Computed values

compound & space group & system & method & closest H-Al contact [Å] \\
\hline
tetragonal Cu-Al compound CuAl2 & No. 140 & substitutional-interstitial Mn-H pair (Mn on the Cu site), θ structure, 96-site cell, d = 3.39 Å, 1 host atom neighbouring both, H with 2 Al neighbours & r²SCAN & 1.63 \\